Crystal & Symmetry & System & Functional & Remark & Result \\
\hline
In7Mg & Fm-3m, No. 225 & - & AM05 & doubtful & density of states N(E) averaged over approximately EF ± 0.2 eV 0.326 states/eV per atom \\
rocksalt GaTe & Fm-3m, No. 225 & uniaxial strain ε = +1.5% along [001] & rSCAN & - & density of states N(E) averaged over approximately EF ± 0.2 eV 0.400 states/eV per atom; average Fermi velocity 11.15 10⁵ m/s; E_strain 0.850 meV/atom; axial stress under uniaxial loading (tensile positive) 0.974 GPa \\
BiIn5Ag2Ni2 & P3m1, No. 156 & - & HSE & - & formation energy from the elements -0.03 eV per atom \\
InAlSb2 & R3m & -2% biaxial strain in the (0001) plane & GGA-PBEsol & - & lowest optical-branch frequency at the BZ center (negative for an imaginary mode) 35.61 cm⁻¹ \\
Ge2SeTe & - & 2D slab, +1.5% in-plane biaxial strain & HLE17 & doubtful & ionization potential 5.61 eV \\
AlRuCrHf & F-43m, No. 216 & +2.4% biaxial strain parallel to (111), zero out-of-plane strain & r²SCAN & - & total magnetic moment per atom 0.75 Bohr magnetons per atom \\
Nb6Ti7 & R-3m, No. 166 & - & SevenNet-l3i5 (machine-learned potential) & - & average volume per atom 18.2 Å³/atom \\
La3O4At & P4/mmm, No. 123 & - & r²SCAN & - & optical transition energy (median) 7.545 eV \\